Si$_{2}$Cl$_{6}$/Mo(110), clean surface, molecular adsorption, coverage 0.89 nm⁻² by r²SCAN+rVV10 (remark: at best metastable, as a reacted form is lower in r2SCAN+rVV10) => shortest Cl-Mo bond length between adsorbate and surface 2.71 Å, largest Si-Cl bond length change upon adsorption 0.043 Å, maximum change in Si–Si bond length upon adsorption 0.005 Å
BCl$_{3}$/β-Mo$_{2}$N(001) (clean surface), molecular adsorption, coverage 0.69 nm⁻² by r²SCAN+rVV10 (remark: the surface is metastable, as it has a lower form; at best metastable, as a reacted form is lower in r2SCAN+rVV10) => shortest Cl-Mo bond length between adsorbate and surface 2.54 Å, shortest B-Mo bond length between adsorbate and surface 2.24 Å, largest B-Cl bond length change upon adsorption 0.174 Å